the aqueous cleavage of the Si-O bond of Si(CH3)(OH)2-OSiH3 (a cluster model of a low-k organosilicate) by water, 6 further explicit waters, in pure water, associative path by LC-ωPBE-D3(BJ)/SMD//B3LYP-D4 (remark: this method missed its lab check) -> complexation free energy at 25 °C (reactant complex minus separated reactants) 8.4 kJ/mol, relative Gibbs energy of the intermediate adduct (25 °C, separated reactants taken as zero) 91.4 kJ/mol, Gibbs free energy change ΔG on going from the separated reactants to the second TS (Si–O scission) at 25 °C 101.8 kJ/mol, Gibbs free energy change from the separated reactants to the product complex at 25 °C 27.9 kJ/mol
Si–O bond cleavage in the silicon oxynitride cluster model Si(NH2)2(OH)-OSiH3 by H3PO4 together with H3O⁺ in aqueous solution, extra explicit H2O: 3, etchant: 1 mol/L, preassociated, mechanism: associative by ωB97M-V/SMD//B3LYP-D4 (remark: this method missed its lab check) -> complexation free energy at 25 °C (reactant complex minus separated reactants) -12.2 kJ/mol, G(TS1) − G(separated reactants) for Si–O bond formation with H transfer at 25 °C -7.8 kJ/mol, Gibbs free energy at 25 °C of adduct intermediate Int1 referenced to the infinitely separated reactants -34.7 kJ/mol, relative Gibbs energy of TS2 (hydrogen transfer, 25 °C, separated reactants as zero) -12.8 kJ/mol, ΔG(IM2) relative to isolated reactants (adduct, T = 25 °C) -20.6 kJ/mol, G(TS3, H transfer) − G(isolated reactants) at 25 °C -6.1 kJ/mol
OH⁻-mediated Si–O bond scission in the SiO2 model cluster Si(OSiH3)F2-OSiH3 in water, etchant 1 mol dm⁻³, 1 additional explicit solvent water, associative mechanism by ωB97M-V/C-PCM//B3LYP-D4 (remark: this method missed its lab check; with so few waters the separated reactants lie too high, so the etchant seems too reactive) -> complexation free energy at 25 °C (reactant complex minus separated reactants) 13.9 kJ/mol, relative Gibbs energy of the intermediate adduct (25 °C, separated reactants taken as zero) -98.9 kJ/mol, free energy of the second transition state (Si–O bond breaking and hydrogen transfer) with respect to the isolated reactants at 25 °C -35.5 kJ/mol, Gibbs free energy change from the separated reactants to the product complex at 25 °C -89.9 kJ/mol
the aqueous cleavage of the Si-O bond of Si(OH)3-OH by HF2⁻, 2 further explicit waters, etchant at 1 mol/L, associative path by ωB97M-V/SMD//B3LYP-D4 (remark: this method missed its lab check) -> complexation free energy at 25 °C (reactant complex minus separated reactants) 3.2 kJ/mol, Gibbs energy of activation Δ‡G for TS1 measured from the isolated reactants (formation of the Si-F bond, 25 °C) 41.7 kJ/mol, relative Gibbs energy of the intermediate adduct (25 °C, separated reactants taken as zero) 24.4 kJ/mol, free energy of the second transition state (Si–O bond breaking and hydrogen transfer) with respect to the isolated reactants at 25 °C 40.8 kJ/mol, Gibbs free energy change from the separated reactants to the product complex at 25 °C -5.2 kJ/mol
H3PO4-induced splitting of Ti(OH)3-OTi(OH)3 (TiO2 model cluster) at its Ti–O bond under aqueous conditions, with 4 extra explicit water molecules and 1 M etchant, route where the new group first attaches to the metal by PBE0-D3(BJ)/SMD//B3LYP-D4 (remark: this method missed its lab check; includes the metal's uptake of water; the metal may hold too few waters; forms with a further bridge, which can be much lower, were left out) -> complexation free energy at 25 °C (reactant complex minus separated reactants) -14.5 kJ/mol, Gibbs energy of activation Δ‡G for TS1 measured from the isolated reactants (formation of the Ti-O bond, 25 °C) -1.6 kJ/mol, Gibbs free energy change from the separated reactants to the bond-intact intermediate bearing a new non-water ligand on the metal center at 25 °C -25.7 kJ/mol, Gibbs free energy change ΔG on going from the separated reactants to the second TS (Ti–O scission) at 25 °C 24.1 kJ/mol, Gibbs free energy change from the separated reactants to the product complex at 25 °C 0.9 kJ/mol
HBr-induced splitting of Al(OH)2(H2O)-NH2 (AlN model cluster) at its Al–N bond under aqueous conditions, 3 more waters included explicitly, 1 mol dm⁻³ etchant with its components already associated, metal first takes up the new ligand by PBE0-D3(BJ)/SMD//B3LYP-D4 (remark: this method missed its lab check; includes the metal's uptake of water; the metal may hold too few waters) -> complexation free energy at 25 °C (reactant complex minus separated reactants) -20.3 kJ/mol, G(TS1) − G(separated reactants) for Al–Br bond formation with H transfer at 25 °C -4.8 kJ/mol, Gibbs free energy change from the separated reactants to the bond-intact intermediate bearing a new non-water ligand on the metal center at 25 °C -3.9 kJ/mol, Gibbs free energy change ΔG on going from the separated reactants to the second TS (Al–N scission) at 25 °C 36.2 kJ/mol, Gibbs free energy change from the separated reactants to the product complex at 25 °C -19.3 kJ/mol
the aqueous cleavage of the Si-N bond of Si(OSiH3)(NH2)2-NHSiH3 (a cluster model of silicon oxynitride) by H3PO4 with H3O⁺, 3 further explicit waters, etchant at 1 mol/L, its parts already together, associative path by PBE0-D3(BJ)/SMD//B3LYP-D4 (remark: this method missed its lab check) -> complexation free energy at 25 °C (reactant complex minus separated reactants) -23.2 kJ/mol, Gibbs energy of activation Δ‡G for TS1 measured from the isolated reactants (formation of the Si-O bond, 25 °C) -11.8 kJ/mol, Gibbs free energy at 25 °C of adduct intermediate Int1 referenced to the infinitely separated reactants -77.1 kJ/mol, free energy of the second transition state (formation of the Si–O bond) relative to the isolated reactants at 25 °C -38.3 kJ/mol, ΔG(IM2) relative to isolated reactants (adduct, T = 25 °C) -64.1 kJ/mol, G(TS3, H transfer) − G(isolated reactants) at 25 °C -63.2 kJ/mol
cleavage of the In-O bond in In(OH)2(H2O)-OSi(OH)3 (a model cluster for In silicate) by aqueous H3PO4, with 3 extra explicit water molecules and 1 M etchant, route where the new group first attaches to the metal by PBE0-D3(BJ)/SMD//B3LYP-D4 (remark: this method missed its lab check; includes the metal's uptake of water; the metal may hold too few waters; forms with a further bridge, which can be much lower, were left out) -> complexation free energy at 25 °C (reactant complex minus separated reactants) -58.6 kJ/mol, Gibbs energy of activation Δ‡G for TS1 measured from the isolated reactants (formation of the In-O bond, 25 °C) -37.4 kJ/mol, Gibbs energy change at 25 °C from the separated reactants to the first intermediate (bond uncleaved, metal bearing a new group other than water) -86.9 kJ/mol, TS2 free energy vs. free reactants (2 H transfers, 25 °C) -64.8 kJ/mol, free energy of intermediate 2, with the bond unbroken and a new non-aqua ligand on the metal centre, relative to the isolated reactants at 25 °C -75.5 kJ/mol, ΔG‡ for In-O bond cleavage via TS3 measured from the separated reactants at 25 °C -34.0 kJ/mol
F⁻-induced Si–O bond scission in the SiO2 model cluster Si(OH)2F-OSiH3 in water, etchant at 1 mol/L, no additional explicit waters, associative path by r2SCAN-D4/SMD//B3LYP-D4 (remark: this method missed its lab check; with so few waters the separated reactants lie too high, so the etchant seems too reactive) -> complexation free energy at 25 °C (reactant complex minus separated reactants) -62.3 kJ/mol, Gibbs energy of activation Δ‡G for TS1 measured from the isolated reactants (formation of the Si-F bond, 25 °C) -39.9 kJ/mol, relative Gibbs energy of the intermediate adduct (25 °C, separated reactants taken as zero) -87.3 kJ/mol, Gibbs free energy change ΔG on going from the separated reactants to the second TS (Si–O scission) at 25 °C -23.1 kJ/mol, Gibbs free energy change from the separated reactants to the product complex at 25 °C -55.1 kJ/mol
aqueous cleavage of the Si-O bond of Si(OH)3-OH by water (helped by H2PO4⁻), 3 additional explicit H₂O, etchant at 1 mol L⁻¹, associative reaction path by r2SCAN-D4/SMD//B3LYP-D4 (remark: this method missed its lab check) -> complexation free energy at 25 °C (reactant complex minus separated reactants) -6.8 kJ/mol, Gibbs free energy at 25 °C of adduct intermediate Int1 referenced to the infinitely separated reactants 48.3 kJ/mol, relative Gibbs energy of TS2 (hydrogen transfer, 25 °C, separated reactants as zero) 49.9 kJ/mol, ΔG(IM2) relative to isolated reactants (adduct, T = 25 °C) 43.5 kJ/mol, ΔG‡ for Si-O bond cleavage via TS3 measured from the separated reactants at 25 °C 53.2 kJ/mol, Gibbs free energy change from the separated reactants to the product complex at 25 °C 4.2 kJ/mol
the aqueous cleavage of the Si-N bond of Si(NHSiH3)2(OH)-NHSiH3 (a cluster model of silicon nitride) by HO2⁻ (keeping its O-O bond), 3 further explicit waters, etchant at 1 mol/L, associative path by r2SCAN-D4/SMD//B3LYP-D4 (remark: this method missed its lab check) -> complexation free energy at 25 °C (reactant complex minus separated reactants) -13.1 kJ/mol, Gibbs energy of activation Δ‡G for TS1 measured from the isolated reactants (formation of the Si-O bond, 25 °C) 29.4 kJ/mol, Gibbs free energy at 25 °C of adduct intermediate Int1 referenced to the infinitely separated reactants 19.1 kJ/mol, relative Gibbs energy of TS2 (hydrogen transfer, 25 °C, separated reactants as zero) 33.8 kJ/mol, ΔG(IM2) relative to isolated reactants (adduct, T = 25 °C) 27.6 kJ/mol, Gibbs energy ΔG at 25 °C of the third intermediate (an adduct) referenced to infinitely separated reactants 25.5 kJ/mol
aqueous scission of the gallium–oxygen bond in Ga(OH)F(H2O)-OGa(OH)2(H2O) (a molecular model for Ga2O3) by HF in the presence of H3O⁺, 3 more waters included explicitly, 1 mol dm⁻³ etchant with its components already associated, metal first takes up the new ligand by LC-ωPBE-D3(BJ)/SMD//B3LYP-D4 (remark: this method missed its lab check; includes the metal's uptake of water; the metal may hold too few waters; forms with a further bridge, which can be much lower, were left out) -> complexation free energy at 25 °C (reactant complex minus separated reactants) -44.8 kJ/mol, Gibbs energy of activation Δ‡G for TS1 measured from the isolated reactants (formation of the Ga-F bond, 25 °C) -35.9 kJ/mol, Gibbs energy change at 25 °C from the separated reactants to the first intermediate (bond uncleaved, metal bearing a new group other than water) -60.4 kJ/mol, relative Gibbs energy of TS2 (hydrogen transfer, 25 °C, separated reactants as zero) -28.7 kJ/mol, free energy of intermediate 2, with the bond unbroken and a new non-aqua ligand on the metal centre, relative to the isolated reactants at 25 °C -28.0 kJ/mol, ΔG‡ for Ga-O bond cleavage via TS3 measured from the separated reactants at 25 °C -31.8 kJ/mol
wet chemical oxidation of the Zn-Te bond in ZnTe (cluster model Zn(OH)(H2O)2-TeH) by aqueous Br2, 1 M etchant, +3 explicit H2O, multi-step oxidation by r2SCAN-D4/SMD//B3LYP-D4 (remark: this method missed its lab check; includes the metal's uptake of water; the metal may hold too few waters) -> complexation free energy at 25 °C (reactant complex minus separated reactants) -3.2 kJ/mol, Gibbs energy of activation Δ‡G for TS1 measured from the isolated reactants (formation of the Te-Br bond, 25 °C) 2.8 kJ/mol, ΔG_INT1 vs. separate reactants (bond unbroken, no new ligand other than H2O on the metal, 25 °C) -109.1 kJ/mol, second-intermediate Gibbs free energy relative to the reactant asymptote, with the bond whole and no new group other than water on the metal after the oxidant has split, 25 °C -133.9 kJ/mol, Gibbs energy of the third intermediate relative to the separated reactants (with the bond whole and no new group other than water on the metal after the oxidant has split, 25 °C) -185.5 kJ/mol
Si–N bond cleavage in Si(CH3)(NH2)2-NHSiH3 (a cluster model of SiCN) by aqueous F⁻ in the presence of NH4⁺, extra explicit H2O: 3, etchant: 1 mol/L, preassociated, mechanism: associative by r2SCAN-D4/SMD//B3LYP-D4 (remark: this method missed its lab check) -> complexation free energy at 25 °C (reactant complex minus separated reactants) 10.8 kJ/mol, Gibbs energy of activation Δ‡G for TS1 measured from the isolated reactants (formation of the Si-F bond, 25 °C) 36.9 kJ/mol, Gibbs free energy at 25 °C of adduct intermediate Int1 referenced to the infinitely separated reactants -9.9 kJ/mol, ΔG(IM2) relative to isolated reactants (adduct, T = 25 °C) 45.1 kJ/mol, G(TS3, H transfer) − G(isolated reactants) at 25 °C 42.5 kJ/mol, Gibbs energy ΔG at 25 °C of the third intermediate (an adduct) referenced to infinitely separated reactants 25.3 kJ/mol
Si–H oxidation in SiH2(SiH3)–H (Si cluster model) by CH3CO3H(aq), extra explicit H2O: 3, etchant: 1 mol/L, mechanism: one-step oxidation by ωB97M-V/C-PCM//B3LYP-D4 (remark: this method missed its lab check) -> complexation free energy at 25 °C (reactant complex minus separated reactants) 34.3 kJ/mol, ΔG‡ (separated-reactant reference), Si-O and H-O formation with Si-H and O-O rupture and H transfer, 25 °C 152.7 kJ/mol, Gibbs free energy change from the separated reactants to the product complex at 25 °C -387.1 kJ/mol
aqueous reaction in which H2O2 combined with HCl oxidizes the silicon–silicon bond of SiH2F-SiH3 (a molecular model of silicon), 3 more explicit waters, c(etchant) = 1 mol/L, etchant preassembled, oxidation in one step by DLPNO-CCSD(T)/CBS//B3LYP-D4 plus ωB97M-V/SMD solvation (remark: this method missed its lab check) -> complexation free energy at 25 °C (reactant complex minus separated reactants) 23.6 kJ/mol, TS free energy vs. isolated reactants (3 new Si-O bonds, Si-Si and O-O cleaved, 2 H transfers) at 25 °C 94.8 kJ/mol, Gibbs free energy change from the separated reactants to the product complex at 25 °C -529.3 kJ/mol
germanium-silicon bond oxidation by an aqueous etchant of H2O2 plus NH3 in the Ge(SiH3)2(OH)-SiH3 cluster used to model SiGe, multi-step oxidation pathway, 3 extra explicit waters, 1 mol L⁻¹ pre-associated etchant by PBE0-D3(BJ)/SMD//B3LYP-D4 (remark: this method missed its lab check) -> complexation free energy at 25 °C (reactant complex minus separated reactants) 14.3 kJ/mol, G(TS1) − G(separated reactants) for Si–O bond formation with H transfer at 25 °C 44.2 kJ/mol, free energy ΔG_int at 25 °C of the reaction intermediate prior to bond scission relative to the free reactants 38.2 kJ/mol, Gibbs energy of the second transition state relative to the separated reactants (Ge-O forms, Ge-Si breaks and O-O breaks, 25 °C) 49.6 kJ/mol, Gibbs free energy change from the separated reactants to the product complex at 25 °C -402.1 kJ/mol
aqueous oxidation of the Si-H bond of Si-H on the dimer of a nine-atom cage cut from Si(100) and capped with H (a cluster model of silicon) by peracetic acid with HF, 3 more explicit waters, c(etchant) = 1 mol/L, etchant preassembled, oxidation in one step by r2SCAN-D4/SMD//B3LYP-D4 (remark: this method missed its lab check) -> complexation free energy at 25 °C (reactant complex minus separated reactants) 23.3 kJ/mol, transition-state free energy at 25 °C referenced to infinitely separated reactants (Si–O and H–O bonds formed, Si–H and O–O bonds broken, 4 H transferred) 81.4 kJ/mol, Gibbs free energy change from the separated reactants to the product complex at 25 °C -379.3 kJ/mol
aqueous-phase Ge–O hydrolysis of Ge(OH)3-OSiH3, a cluster mimicking the oxide on SiGe, with H3O⁺ as the acid, 6 additional explicit H₂O, etchant at 1 mol L⁻¹, associative reaction path by ωB97M-V/SMD//B3LYP-D4 (remark: this method missed its lab check; probably too high, as the hydronium must stay beside the bond) -> complexation free energy at 25 °C (reactant complex minus separated reactants) 21.0 kJ/mol, Gibbs energy of activation Δ‡G for TS1 measured from the isolated reactants (formation of the Ge-O bond, 25 °C) 37.7 kJ/mol, Gibbs free energy at 25 °C of adduct intermediate Int1 referenced to the infinitely separated reactants 37.7 kJ/mol, ΔG(IM2) relative to isolated reactants (adduct, T = 25 °C) 40.5 kJ/mol, Gibbs energy ΔG at 25 °C of the third TS referenced to the separated reactants (Ge–O bond rupture accompanied by 2 hydrogen transfers) 47.2 kJ/mol, Gibbs free energy change from the separated reactants to the product complex at 25 °C 26.8 kJ/mol
HF2⁻-mediated Si–O bond scission in the SiO2 model cluster SiF3-OSiH3 in water, 4 additional explicit H₂O, etchant at 1 mol L⁻¹, associative reaction path by ωB97M-V/C-PCM//B3LYP-D4 (remark: this method missed its lab check) -> complexation free energy at 25 °C (reactant complex minus separated reactants) 27.4 kJ/mol, G(TS1) − G(separated reactants) for Si–F bond formation with H transfer at 25 °C 29.8 kJ/mol, Gibbs free energy at 25 °C of adduct intermediate Int1 referenced to the infinitely separated reactants -20.8 kJ/mol, G(TS2) − G(separated reactants) at 25 °C (TS2: Si–F formation + 3 H transfers) 10.0 kJ/mol, ΔG(IM2) relative to isolated reactants (adduct, T = 25 °C) -44.3 kJ/mol, ΔG‡ for Si-O bond cleavage via TS3 measured from the separated reactants at 25 °C -19.5 kJ/mol
the aqueous cleavage of the Si-N bond of Si(CH3)2(NH2)-NHSiH3 (a cluster model of SiCN) by F⁻ with NH4⁺, 3 further explicit waters, etchant at 1 mol/L, its parts already together, associative path by ωB97M-V/C-PCM//B3LYP-D4 (remark: this method missed its lab check) -> complexation free energy at 25 °C (reactant complex minus separated reactants) 28.0 kJ/mol, G(TS1) − G(separated reactants) for Si–F bond formation with H transfer at 25 °C 76.8 kJ/mol, relative Gibbs energy of the intermediate adduct (25 °C, separated reactants taken as zero) 39.9 kJ/mol, Gibbs free energy change from the separated reactants to the product complex at 25 °C -22.4 kJ/mol
aqueous oxidation of the Ge-Si bond of Ge(OH)2-Si on an edge of a ten-atom cage cut from silicon and capped with H, as on a (100) face, with Si elsewhere (a cluster model of SiGe) by H2O2, 1 M etchant, +3 explicit H2O, multi-step oxidation by r2SCAN-D4/SMD//B3LYP-D4 (remark: this method missed its lab check) -> complexation free energy at 25 °C (reactant complex minus separated reactants) 7.9 kJ/mol, ΔG‡(TS1) relative to separated reactants (Si–O formation + 2 H transfers, 25 °C) 61.6 kJ/mol, free energy at 25 °C of the 1st intermediate, before bond scission, taking the separated reactants as zero 48.0 kJ/mol, G_rel of Int2 (bond cleaved without replacement, T = 25 °C, isolated reactants as zero) 51.0 kJ/mol, Gibbs energy of the third transition state relative to the separated reactants (Ge-O forms, O-O breaks and 2 H transfers, 25 °C) 48.8 kJ/mol, Gibbs free energy change from the separated reactants to the product complex at 25 °C -415.3 kJ/mol
HF-induced splitting of the Si–N bond in a water-solvated silicon nitride cluster (SiF3-N(SiH3)2), etchant at 1 mol/L, no additional explicit waters, associative path by PBE0-D3(BJ)/SMD//B3LYP-D4 (remark: this method missed its lab check) -> complexation free energy at 25 °C (reactant complex minus separated reactants) 22.9 kJ/mol, G(TS1) − G(separated reactants) for Si–F bond formation with H transfer at 25 °C 93.2 kJ/mol, relative Gibbs energy of the intermediate adduct (25 °C, separated reactants taken as zero) -19.2 kJ/mol, Gibbs free energy change ΔG on going from the separated reactants to the second TS (Si–N scission) at 25 °C -10.4 kJ/mol, Gibbs free energy change from the separated reactants to the product complex at 25 °C -14.8 kJ/mol
the aqueous cleavage of the Ge-Ge bond of Ge(OH)2F-GeH3 (a cluster model of germanium) by F⁻, 3 further explicit waters, etchant at 1 mol/L, associative path by r2SCAN-D4/SMD//B3LYP-D4 (remark: this method missed its lab check) -> complexation free energy at 25 °C (reactant complex minus separated reactants) 7.4 kJ/mol, G(TS1) − G(separated reactants) for Ge–O bond formation with H transfer at 25 °C 92.7 kJ/mol, Gibbs free energy at 25 °C of adduct intermediate Int1 referenced to the infinitely separated reactants 26.9 kJ/mol, free energy of the second transition state (formation of the Ge–F bond) relative to the isolated reactants at 25 °C 100.3 kJ/mol, ΔG(IM2) relative to isolated reactants (adduct, T = 25 °C) 51.5 kJ/mol, ΔG of the third saddle point relative to separated reactants, breaking of the Ge-Ge bond, 25 °C 129.0 kJ/mol
aqueous cleavage of the Si-O bond of Si(OH)3-OSO2OH (a cluster model of SiO2 in sulfuric acid) by OH⁻ with N(CH3)4⁺, extra explicit H2O: 3, etchant: 1 mol/L, preassociated, mechanism: associative by LC-ωPBE-D3(BJ)/SMD//B3LYP-D4 (remark: this method missed its lab check) -> complexation free energy at 25 °C (reactant complex minus separated reactants) -139.3 kJ/mol, Gibbs energy of activation Δ‡G for TS1 measured from the isolated reactants (formation of the Si-O bond, 25 °C) -98.7 kJ/mol, relative Gibbs energy of the intermediate adduct (25 °C, separated reactants taken as zero) -111.8 kJ/mol, Gibbs free energy change from the separated reactants to the product complex at 25 °C -147.5 kJ/mol
HF-induced splitting of the Si–N bond in a water-solvated silicon nitride cluster (SiF3-NHSiH3), etchant at 1 mol/L, no additional explicit waters, associative path by LC-ωPBE-D3(BJ)/SMD//B3LYP-D4 (remark: this method missed its lab check) -> complexation free energy at 25 °C (reactant complex minus separated reactants) 22.8 kJ/mol, G(TS1) − G(separated reactants) for Si–F bond formation with H transfer at 25 °C 80.5 kJ/mol, relative Gibbs energy of the intermediate adduct (25 °C, separated reactants taken as zero) -52.0 kJ/mol, Gibbs free energy change from the separated reactants to the product complex at 25 °C -8.9 kJ/mol
aqueous cleavage of the Si-O bond of Si(OH)2F-OH by two HF, extra explicit H2O: 3, etchant: 1 mol/L, preassociated, mechanism: associative by PBE0-D3(BJ)/SMD//B3LYP-D4 (remark: this method missed its lab check) -> complexation free energy at 25 °C (reactant complex minus separated reactants) 14.5 kJ/mol, ΔG‡(TS1) relative to separated reactants (Si–F formation + 4 H transfers, 25 °C) 46.5 kJ/mol, relative Gibbs energy of the intermediate adduct (25 °C, separated reactants taken as zero) 17.4 kJ/mol, Gibbs free energy change ΔG on going from the separated reactants to the second TS (Si–O scission) at 25 °C 30.3 kJ/mol, Gibbs free energy change from the separated reactants to the product complex at 25 °C -5.5 kJ/mol
HCl-induced splitting of Sn(OH)-OSnOH (SnO model cluster) at its Sn–O bond under aqueous conditions, 3 more waters included explicitly, 1 mol dm⁻³ etchant with its components already associated, metal first takes up the new ligand by LC-ωPBE-D3(BJ)/SMD//B3LYP-D4 (remark: this method missed its lab check; includes the metal's uptake of water; the metal may hold too few waters; forms with a further bridge, which can be much lower, were left out) -> complexation free energy at 25 °C (reactant complex minus separated reactants) -121.8 kJ/mol, Gibbs free energy of the first transition state (Sn–Cl formation, Sn–O cleavage and H transfer) relative to the separated reactants at 25 °C -117.9 kJ/mol, Gibbs free energy change from the separated reactants to the bond-intact intermediate bearing a new non-water ligand on the metal center at 25 °C -126.4 kJ/mol, Gibbs free energy change from the separated reactants to the product complex at 25 °C -112.5 kJ/mol
aqueous cleavage of the Si-H bond of SiH2(CH3)-H (a cluster model of hydrogen-rich SiC or SiCO) by HF, 3 additional explicit water molecules, 1 M etchant, direct pathway without adduct formation by r2SCAN-D4/SMD//B3LYP-D4 (remark: this method missed its lab check) -> complexation free energy at 25 °C (reactant complex minus separated reactants) 24.7 kJ/mol, transition-state Gibbs energy with respect to the separated reactants at 25 °C (Si-F bond forming, Si-H bond breaking, 4 hydrogen transfers) 85.8 kJ/mol, Gibbs free energy change from the separated reactants to the product complex at 25 °C -53.4 kJ/mol
HF2⁻-mediated Si–N bond scission in the SiCN model cluster SiF3-N(CH3)SiH3 in water, 3 additional explicit H₂O, etchant at 1 mol L⁻¹, associative reaction path by ωB97M-V/SMD//B3LYP-D4 (remark: this method missed its lab check) -> complexation free energy at 25 °C (reactant complex minus separated reactants) 25.3 kJ/mol, Gibbs energy of activation Δ‡G for TS1 measured from the isolated reactants (formation of the Si-F bond, 25 °C) 28.2 kJ/mol, Gibbs free energy at 25 °C of adduct intermediate Int1 referenced to the infinitely separated reactants -11.4 kJ/mol, relative Gibbs energy of TS2 (hydrogen transfer, 25 °C, separated reactants as zero) -2.2 kJ/mol, ΔG(IM2) relative to isolated reactants (adduct, T = 25 °C) -26.4 kJ/mol, Gibbs free energy of TS3 (Si-O bond formation) relative to the separated reactants at 25 °C -17.2 kJ/mol
the aqueous cleavage of the Si-Ge bond of SiH2(GeH3)-GeH3 (a cluster model of SiGe) by OH⁻, 6 further explicit waters, etchant at 1 mol/L, associative path by ωB97M-V/SMD//B3LYP-D4 (remark: this method missed its lab check) -> complexation free energy at 25 °C (reactant complex minus separated reactants) 29.4 kJ/mol, Gibbs energy of activation Δ‡G for TS1 measured from the isolated reactants (formation of the Si-O bond, 25 °C) 51.2 kJ/mol, Gibbs free energy at 25 °C of adduct intermediate Int1 referenced to the infinitely separated reactants 20.5 kJ/mol, Gibbs free energy change ΔG on going from the separated reactants to the second TS (Si–Ge scission) at 25 °C 54.6 kJ/mol, second-intermediate free energy referenced to the free reactants (bond broken, entering group bonded to the centre, 25 °C) 12.7 kJ/mol, G(TS3, H transfer) − G(isolated reactants) at 25 °C 22.8 kJ/mol
F⁻-induced Si–O bond scission in the SiO2 model cluster Si(OH)2F-OSi(OH)3 in water, 4 additional explicit H₂O, etchant at 1 mol L⁻¹, associative reaction path by r2SCAN-D4/SMD//B3LYP-D4 (remark: this method missed its lab check) -> complexation free energy at 25 °C (reactant complex minus separated reactants) -25.3 kJ/mol, Gibbs energy of activation Δ‡G for TS1 measured from the isolated reactants (formation of the Si-F bond, 25 °C) 3.8 kJ/mol, relative Gibbs energy of the intermediate adduct (25 °C, separated reactants taken as zero) -20.2 kJ/mol, Gibbs free energy change ΔG on going from the separated reactants to the second TS (Si–O scission) at 25 °C 34.0 kJ/mol, Gibbs free energy change from the separated reactants to the product complex at 25 °C -10.6 kJ/mol